First-principles data

Crystal  Symmetry  experimental value  Functional  Result
Ba₄Co₂Fe₂O₁₁  R-3m  -  DFT-r2SCAN  formation energy -2.2 eV/atom
Ag₂ZnI₄  I-42m  -  HSEsol  formation energy -0.5 eV/atom
Li₂HfO₃  C2/c  Li2HfO3 (Cc): density 6.54 g/cm³ (directly measured, not X-ray density)  DFT-r2SCAN  ρ 6.70 g/cm^3; energy relative to competing phases -23 meV per atom; atomization energy per atom 6.01 eV/atom
Cr2BPS6  R3  -  DFT-PBE  magnetic moment per atom 0.0 Bohr magnetons per atom
U₂Cu₃Al  P6₃/mmc  -  DFT-r2SCAN  calculated Eg 0.0 eV
Na₂CoVO₄  Pc  -  DFT-r2SCAN  ρ 3.40 g/cm^3; energy relative to competing phases 100 meV per atom; atomization energy per atom 4.87 eV/atom
PdSi2S5  Amm2  -  optB86b-vdW  volume 22 A^3/atom
Li₂SrPb  Fm-3m  -  r2SCAN+rVV10  volume 23 A^3/atom